Mn2Fe5Co [Amm2] was studied in MEAM (force field), where its bulk modulus equals 172 GPa. Within MACE-MPA-0+D3(BJ) (machine-learned potential), In2Ga2AsSb3 [R3m] is found to have a bulk modulus of 51 GPa. Ti$_{4}$AlC$_{2}$Sb [P-6m2, no. 187] was studied in PET-MAD-S 1.6 (machine-learned potential), where its bulk modulus equals 138 GPa. Within DFT-PBEsol, TiPtAl2 [Fm-3m] is found to have a bulk modulus of 153 GPa. Within MACE-MPA-0 (machine-learned potential), Zr$_{3}$Si$_{3}$N$_{8}$ [P-6, no. 174] is found to have a bulk modulus of 101 GPa. Within PET-OMAD-S (machine-learned potential), Ta$_{2}$Nb$_{4}$AsP$_{5}$ [Imm2, no. 44] is found to have a bulk modulus of 181 GPa. Within PET-OMat-S (machine-learned potential), La3AlB [Pm-3m] (on the lattice of La3AlC) is found to have a bulk modulus of 52 GPa. Hf$_{5}$ZrN$_{6}$ [P-3m1, no. 164] was studied in PET-OMat-S (machine-learned potential), where its bulk modulus equals 250 GPa. Within MACE-MPA-0 (machine-learned potential), CsAsO2 [P63/mmc] is found to have a bulk modulus of 69 GPa. Within vdW-DF, simple cubic Sb (initial symmetry R-3m) is found to have a bulk modulus of 45 GPa. Experimentally, Sb (R-3m) has a bulk modulus of 39.8 GPa. Within DFT-r2SCAN, MgCdZnTe$_{3}$ [P3m1, no. 156] is found to have a bulk modulus of 41 GPa. YAlN2 [R-3m] was studied in rev-vdW-DF2, where its bulk modulus equals 186 GPa. zinc blende Si$_{0.5}$Ge$_{0.5}$ was studied in DFT (LDA), where its bulk modulus equals 85 GPa. RbAsF$_{6}$ [R-3, no. 148] (at the lattice parameters of KAsF$_{6}$) was studied in DFT-PBE, where its bulk modulus equals 19 GPa. Pb$_{3}$SnTi$_{2}$O$_{9}$ [P4mm, no. 99] was studied in SevenNet-l3i5 (machine-learned potential), where its bulk modulus equals 65 GPa. Fe$_{3}$Co$_{3}$Cd$_{2}$C$_{2}$ [P4mm, no. 99] was studied in PET-OMat-S (machine-learned potential), where its bulk modulus equals 175 GPa.